α-cristobalite SiO2(101) surface with 4.9 single silanol groups per nm², surface O atom (bonded to H and Si, and to Ta of the adsorbate; donating an H bond to O; 0.1 Å below the adsorbate-free surface's top heavy atom) beside intact adsorbed Ta(OEt)5, surface concentration Γ = 0.61 nm⁻² | r²SCAN ΔSCF on r²SCAN+rVV10 geometries (remark: its lab check passed, but had no case like this) | O 1s binding energy (referenced to the vacuum level of the adsorbate-free surface, calibrated to one measured line): 538.54 eV | O 1s relative binding energy (substrate line set to zero): 0.57 eV | O 1s core-level shift excluding final-state screening, relative to the same line of the substrate: 0.68 eV | final-state relaxation term in BE(O 1s) − BE(substrate O 1s): -0.11 eV
bare monoclinic HfO2(-111), surface O atom (bonded to 3 Hf; 1.0 Å below the surface's top heavy atom; one of 6 alike) | HSE06 ΔSCF on r²SCAN+rVV10 geometries (remark: its lab check passed, but had no case like this) | O 1s BE (vs. E_vac, one-point calibration to experiment): 535.03 eV | O 1s relative binding energy (substrate line set to zero): -0.45 eV
hydroxylated α-Al2O3(0001), with 15.3 bridging OH per nm², surface O atom (bonded to 2 H and 2 Al; donating 3 H bonds to O, donating an H bond to S; level with the adsorbate-free surface's top heavy atom) beside reacted MeSO3H (split into CH3O3S (with no bond to the surface) and H (on O)), coverage 0.73 per nm² | HSE06 ΔSCF on r²SCAN+rVV10 geometries (remark: its lab check passed, but had no case like this; other products may be lower) | O 1s binding energy (referenced to the vacuum level of the adsorbate-free surface, calibrated to one measured line): 537.56 eV | O 1s relative binding energy (substrate line set to zero): 3.40 eV